Simulation summary

Formula	Symmetry	Case	Method	Remark	Result
cristobalite-like GeSe2	No. 122	I substitutional on Se	DD-RSH-CAM	a charge may not be stable; this method missed its lab check	lowest stable charge state q -3 e
metal–insulator–metal stack of o-Hf0.5Zr0.5O2 and two W(001) contacts, enriched in oxygen by 6.0 atoms per nm²	-	O atom (bonded to 2 Zr at 2.13 to 2.23 Å and 2 Hf at 2.16 to 2.23 Å; 2.8 Å from the defect's centre; 4.1 Å into the orthorhombic Hf0.5Zr0.5O2 from the electrode's outer plane that the polarization points towards) at interstitial F (2.5 Å into the orthorhombic Hf0.5Zr0.5O2 from the electrode's outer plane that the polarization points towards) in a stack	r²SCAN ΔSCF	atoms' shifts narrowly missed their lab check; one small model of the interface; the stack has a lower, rebuilt form; includes a wider rearrangement of the stack	ΔEB(O 1s) relative to the same atom in the defect-free system -0.41 eV
amorphous In-Ga-Zn-O (In:Ga:Zn = 2:1:2)	-	O atom (bonded to 2 In and 1 Zn; 3.30 Å from the defect) at an O vacancy holding two H (charge 0; as two H on metals; the missing O was bonded to 1 In, 1 Ga and 1 Zn; nearest metals Ga at 1.7 Å, Zn at 2.1 Å, In at 2.2 Å, Zn at 3.4 Å and Ga at 3.5 Å)	DFT-r2SCAN	such values missed their lab check; a learned potential made the glass	¹⁷O quadrupole coupling constant (C_Q) 2.98 MHz; asymmetry parameter η of the electric field gradient tensor 0.83
gaseous InCl2(hfac)⁻	-	doublet, anion of: dichloro(hexafluoroacetylacetonato)indium	ωB97X-D3(BJ)	-	stockholder (Hirshfeld) charge on In 0.66 e; net charge on each Cl atom from Hirshfeld population analysis -0.33 e; net Hirshfeld charge on the coordinated hfac -0.99 e; net Hirshfeld spin population at the In site 0.01; integrated spin density on each Cl atom (Hirshfeld partitioning) 0.00; Hirshfeld-partitioned spin on the 1,1,1,5,5,5-hexafluoropentane-2,4-dionato ligand 0.99
cesium interstitial in amorphous Si2N2O	-	charge q = +1, EF − E_VBM = Eg/2, mean of the per-cell minimum-energy sites	HSE06 on r²SCAN geometries	not checked against measurements; a learned potential made the glass; the guest binds to a flaw of the glass in some cells; the glass settled further in some cells	solution energy with a gas-phase Cs atom as reference -1.36 eV
GaN(0001) with three Cl for every four top Ga atoms	-	reaction Ga(tfac)* + Cl* + Htfac(g) → Ga(tfac)2* + HCl(g) (tfac = trifluoroacetylacetonate) at a top Ga atom (originally bonded to 3 N and 2 Cl), 1.05 nm² surface cell	HSE06-D3(BJ)//r²SCAN+rVV10	not checked against measurements; a state may be metastable; crowded by its periodic images; the polar slab has an unscreened field	reaction energy of the ligand's uptake 2.99 eV
clean amorphous Al2O3	-	Si atom (in ClH2Si; bonded to 2 H and Cl, and to O of the surface) of reacted SiH2Cl2 (split into ClH2Si (on O) and Cl (on Al)), adsorption density 0.90 nm⁻²	PBEsol ΔSCF on r²SCAN+rVV10 geometries	its lab check passed, but had no case like this; one small patch, and a learned potential made the glass; other products may be lower	EB(Si 2p3/2) (adsorbate-free surface E_vac = 0, calibrated to one experimental line) 108.00 eV
amorphous In-Ga-Zn-O (In:Ga:Zn = 3:2:1)	-	In atom (bonded to 5 O; to 6 O without the defect; 3.89 Å from the defect) at an O vacancy (charge 0; the missing O was bonded to 1 In, 1 Ga and 1 Zn; nearest metals Zn at 1.6 Å, Ga at 1.6 Å, In at 2.2 Å, Ga at 3.2 Å and Ga at 3.7 Å)	HSE06 on r²SCAN geometries	such values missed their lab check, which had only other elements; a learned potential made the glass; the sign means little, as η is near 1	C_Q(¹¹⁵In) -226 MHz
IrO2	No. 136	vacancy-mediated migration of Mg, Ir-site species + V_Ir pair, chemical-potential range cut off by elemental precipitation or spontaneous vacancies, stability against other compounds not imposed	PBEsol on r²SCAN geometries	the same calculation in r2SCAN missed its lab check; a structure wasn't relaxed in its final electronic state; diffusion in real samples may be far faster	Ir-rich activation energy for diffusion via equilibrium vacancies 7.99 eV; O-rich activation energy for diffusion via equilibrium vacancies 5.33 eV
Al3Ni2	No. 164	free-standing [2-1-10] NW (diameter 0.46 nm), 5 atoms per unit cell, composition Al3Ni2	DFT-r2SCAN	-	fraction of bulk bonds broken in the ideal cut (bond cutoff 2.91 Å) 50 %; fraction of undercoordinated atoms in the ideal bulk-cut structure 100 %
H-covered Ge(001)-2×1	-	reaction Si3H8(g) + H* → Si2H5* + SiH4(g) (exchange with a surface group; the molecule's Si atom gives one of its own H atoms to the leaving group, and takes the surface's) at a surface Sn atom next to Ge, 2.56 nm² cell	transition-state theory on r²SCAN+rVV10	not checked against measurements; a lower path may exist	log10 of the reaction rate per free site in s⁻¹ from the gas at 1 Torr and 300 °C -10.6; log10 of the reaction rate per free site in s⁻¹ from the gas at 1 Torr and 400 °C -8.7; log10 of the reaction rate per free site in s⁻¹ from the gas at 1 Torr and 500 °C -7.4; log10 of the rate constant in s⁻¹ from the adsorbed state at 300 °C -2.0; log10 of the rate constant in s⁻¹ from the adsorbed state at 400 °C 0.2; log10 of the rate constant in s⁻¹ from the adsorbed state at 500 °C 1.9
bare Cu(111)	-	N atom (in C2H6N; bonded to 2 C, and to 2 Cu of the surface; one of 2 alike) of the adsorbed product of the step Ti(NMe2)3* → Ti(NMe2)2* + NMe2* (earlier: Ti(NMe2)4 dissociates at its bond to NMe2), coverage 1.14 per nm²	r²SCAN ΔSCF on r²SCAN+rVV10 geometries	its lab check passed, but had no case like this; the product may have lower forms	EB(N 1s) (EF = 0, calibrated to one experimental line) 397.74 eV
bare Mo(110)	-	Mo atom (bonded to 4 N, and to 3 Mo of the surface) of intact adsorbed Mo(NMe2)4, coverage 0.89 per nm²	RPBE ΔSCF on r²SCAN+rVV10 geometries	not checked against measurements; partly dissociated, with a bond stretched by over 18%; less sure for a transition metal in a compound	core-level Mo 3d5/2 binding-energy shift (relative to Mo bonded to 4 N in gaseous Mo(NMe2)4, after adding the adsorbate-free surface's work function) -0.67 eV
decomposition of MoCl4* to MoCl3* + Cl* over silicon-terminated Mo3Si(110) with preadsorbed iodine (5.9 atoms/nm²)	-	surface cell area 1.35 nm²	harmonic transition-state theory on RPBE//rev-vdW-DF2	may be too fast, as any rise to the separated fragments isn't counted; the reactant is unbound in this method, so this means little	log10 k_fwd (s⁻¹) at 200 °C -4.7; log10 k_fwd (s⁻¹) at 300 °C -1.9; log10 k_fwd (s⁻¹) at 400 °C 0.1
pristine p(2×2)-reconstructed Ge(100) with buckled dimers	-	C atom (bonded to O and 2 C, and to Ge of the surface) of intact adsorbed acetone, adsorption density 0.78 nm⁻²	r²SCAN ΔSCF on r²SCAN+rVV10 geometries	-	EB(C 1s) (adsorbate-free surface E_vac = 0, calibrated to one experimental line) 289.91 eV
gas-phase dissociative ionization e⁻ + SeH(NEt2) → Se(NEt2) + H⁺ + 2 e⁻	-	-	CCSD(T)//ωB97X-D3(BJ)	not checked against measurements	0 K thermochemical threshold energy 16.33 eV
t-HfO2 (P42/nmc) co-doped on the anion sublattice with 1.56% N and 1.56% H	-	relaxed lattice, Hf32O62NH simulation cell	DFT-r2SCAN	not checked against measurements	shortest lattice parameter of the pseudocubic cell 5.059 Å; middle pseudocubic lattice parameter 5.059 Å; longest pseudocubic lattice parameter 5.193 Å
the reaction cyclo[CH2CHCHCHCHCH]* → C6H6* + H* on Pt(111)	-	-	rev-vdW-DF2	-	breaking C-H bond distance at the TS 1.56 Å; magnitude of the TS imaginary frequency with the slab atoms held fixed 836 cm-1; net atomic Bader charges summed over the adsorbate in the transition state 0.26 e; zero-point energy correction to the forward activation energy -0.14 eV
amorphous In-Ga-Zn-O (In:Ga:Zn = 1:3:2)	-	O atom (bonded to 2 Ga and 1 Zn; 2.87 Å from the defect) at an O vacancy holding one H (charge +1; as H on metal; the missing O was bonded to 2 Ga and 1 Zn; nearest metals Ga at 1.8 Å, Ga at 1.9 Å, Zn at 2.2 Å, Ga at 2.9 Å and Zn at 3.4 Å)	HSE06 on r²SCAN geometries	such values missed their lab check; a learned potential made the glass	¹⁷O quadrupole coupling constant (C_Q) 5.76 MHz
amorphous In-Ga-Zn-O (In:Ga:Zn = 2:3:1)	-	O atom (bonded to 3 Ga; 2.73 Å from the defect) at an O vacancy (charge 0; the missing O was bonded to 2 Ga and 1 Zn; nearest metals Ga at 1.6 Å, Ga at 1.7 Å, Zn at 2.7 Å, Ga at 3.4 Å and Zn at 3.5 Å)	HSE06 on r²SCAN geometries	such values missed their lab check; a learned potential made the glass	¹⁷O quadrupole coupling constant (C_Q) 5.68 MHz
amorphous In-Ga-Zn oxide (In:Ga:Zn = 2:1:1)	-	O atom (neighbours Ga at 1.83 Å (which has 4 O), In at 2.19 Å (5 O), In at 2.21 Å (6 O), In at 2.58 Å (6 O)), defect-free, quenched sample 5, 1 eV broadening, energy scale calibrated to ZnO's measured peak	r²SCAN with half a core hole	not checked against measurements; a learned potential made the glass	O K-edge XAS peak cross-section (1st of 3 peaks) 0.93 Mb; oxygen K-edge photoabsorption cross section at peak 2 of 3 1.28 Mb; O K-edge XANES peak cross-section (peak 3 of 3) 0.56 Mb
α-AlF3(01-12) at its fivefold site	-	ligand transfer F* + GaCl3 → Cl* + GaFCl2, which hands Cl to a top Al atom (originally bonded to 5 F), 1.92 nm² cell	ωB97M-V//r²SCAN+rVV10	not checked against measurements; the ligand ends on another atom	reaction energy from the deepest bound state found to the separated products 2.67 eV
gas-phase dissociation CrO2(OEt)2 → CrO(OEt)2 + O	-	-	ωB97M-V//ωB97X-D3(BJ)	not checked against measurements; the double hybrid and the other functionals disagree	bond cleavage energy at 0 K 4.04 eV
HCOOH* dissociation to CHOH* and O* on the Ir(111) surface with 1.9 preadsorbed EtCp ligands per nm²	-	surface cell area 1.61 nm²	harmonic transition-state theory on RPBE//rev-vdW-DF2	any barrier to entering the layer is left out	common logarithm of the reaction probability per surface collision from the gas phase at 300 °C, layer blocking not included -18.7
β-Ga2O3	-	Mo substitutional on Ga, Ga sublattice position coordinated by 6 O atoms, mean separation 2.00 Å, total spin magnetization 2 μB (charge state +1), 3 μB (charge state 0)	r²SCAN + one-dimensional multiphonon theory with HSE06 coupling	other routes probably dominate; such values missed their lab check badly, and real capture can be far faster	direct multiphonon-emission cross section for conduction-band electron capture at 300 K, q = +1 3.8e-15 cm²
In2O3 in the amorphous phase	-	O atom (bonded to 4 In at 2.10 to 2.26 Å), pristine structure from quench run 5	LAK on r²SCAN geometries	such values missed their lab check; a learned potential made the glass	¹⁷O quadrupole coupling constant (C_Q) -1.13 MHz
aqueous reaction of HF with BF2-OSi(OH)3 (a model cluster for borosilicate glass) that breaks the B–O bond	-	1 M etchant, 3 more waters treated explicitly, associative channel	PBE0-D3(BJ)/SMD//B3LYP-D4	this method missed its lab check	product-complex free energy at 25 °C, referenced to the free reactants -42.8 kJ/mol
cubic La2O3	-	Ta substitutional on La, Wyckoff 24d, CN = 6 (O), d_avg = 2.45 Å	DD-RSH-CAM	this charge state isn't settled	nearest-neighbour Ta–O distance, charge state +2 1.97 Å; Ta displacement from the ideal lattice site, charge state +2 0.05 Å; nearest-neighbour Ta–O distance, charge state 0 1.91 Å; Ta displacement from the ideal lattice site, charge state 0 0.82 Å
α-cristobalite SiO2(101) with 4.9 single silanols per nm²	-	reaction O-H* + BCl3 + pyridine → O-BCl2* + pyridine·HCl (first ligand exchange), 1.63 nm² cell	HSE06-D3(BJ)//r²SCAN+rVV10	the saddle covers only a later part of the step	calculated electronic gap of the thin slab model with its surface states in the TS structure 4.69 eV
reaction Ru(Me-amd)2(CO)2* + O* → Ru(Me-amd)2(CO)* + CO2* on Ru(0001) precovered with 5.0 O per nm²	-	1.59 nm² cell, Me-amd: N,N'-dimethylacetamidinate	rev-vdW-DF2	the barrier may be far too high, as the path may not begin at the reactant's lowest pose; a lower path, on which other bonds change too, may exist; the barrier may be too low, as DFT didn't follow the whole path; DFT didn't follow the whole path	breaking Ru-C bond distance at the TS 2.08 Å; r(C···O) of the newly forming bond in the transition structure 1.77 Å; magnitude of the TS imaginary frequency with the slab atoms held fixed 472 cm-1; net atomic Bader charges summed over the adsorbate in the transition state -1.13 e; zero-point energy correction to the forward activation energy -0.08 eV
gas-phase dissociative ionization e⁻ + MnCp(CO)2(OH2) → Mn(CO)2(OH2)⁺ + Cp + 2 e⁻	-	-	r²SCAN-D4//ωB97X-D3(BJ)	not checked against measurements	0 K thermochemical threshold energy 10.12 eV
amorphous Ta2O5 with 4.7 OH per nm²	-	reaction O-AlMe2* + H2O → O-AlMe(OH)* + CH4 (co-reactant's ligand exchange; following O-H* + AlMe3 → O-AlMe2* + CH4; the grafted Al is bonded to one O and one OH of the surface), 1.27 nm² cell	r²SCAN+rVV10	one patch of a glass that a learned potential made	change in outward dipole moment per cell from the pre-reaction to the post-reaction surface (any gaseous product removed) 0.27 e Å